Calculated properties

Li2MgTl in Fm-3m was studied in r²SCAN+rVV10, where its magnetic moment equals 0.00 μB per atom.
Within r²SCAN+rVV10, Mn2ZrS6 in P-3m1 (remark: the magnetic order is undecided) is found to have a magnetic moment of 0.67 μB per atom.
Within hybrid DFT (HSE06), Li2MgTiO4 in I-42m is found to have a magnetic moment of 0.00 μB per atom.
HfZr15O32 in I-42m was studied in DFT (r2SCAN), where its magnetic moment equals 0.00 μB per atom.